Cu3Au-type Ag3Au; DFT (PBE) (remark: doubtful); average electron speed at the Fermi level 10.77 10⁵ m/s
AuCu3-type ScIn3 (space group Pm-3m); DFT-LDA (remark: doubtful); average electron speed at the Fermi level 5.801 10⁵ m/s
AlAs2Tl (space group P4/mmm, #123), external pressure of 4.5 GPa; DFT (PBEsol); average electron speed at the Fermi level 9.545 10⁵ m/s
zirconium nitride (space group P63/mmc, #194); r2SCAN meta-GGA (remark: doubtful); average electron speed at the Fermi level 5.915 10⁵ m/s
AgLi (space group Pm-3m, #221), lattice fixed to that of MgAg; PBE+SOC (remark: doubtful); average electron speed at the Fermi level 9.042 10⁵ m/s
CuIn (space group Pm-3m, #221); DFT-LDA (remark: doubtful); average electron speed at the Fermi level 11.52 10⁵ m/s
rock-salt europium sulfide; TPSS; average electron speed at the Fermi level 1.413 10⁵ m/s; max. atomic spin moment ms 6.402 Bohr magnetons
dhcp gold; optB88-vdW (remark: doubtful); average electron speed at the Fermi level 13.87 10⁵ m/s